Simulation summary

## ruthenium (P6$_3$/mmc, no. 194), copper as a solute on the (0001) face, (01$\bar{1}$9) vicinal surface, no reconstruction, A/B step alternation, avg. terrace width 10.5 Å, B step (close-packed edge, triangular microfacet), 1 Cu per 8.1 Å of step length, Cu terrace adatom (fcc site)
GGA-PBEsol results
remark: not checked against measurements; on a coarse k-mesh
energy above the most favorable adatom position on the terrace: 0.02 eV

## Cu (Fm-3m), solute Al on the (111) surface, unreconstructed, with the A step (close-packed, with a square microfacet), on the vicinal (557) surface with terraces 12.4 Å wide, one Al per 7.6 Å of step, with Al as an adatom on the terrace, in an fcc hollow
GGA-PBEsol results
remark: not checked against measurements; on a coarse k-mesh
energy above the most favorable adatom position on the terrace: 0.03 eV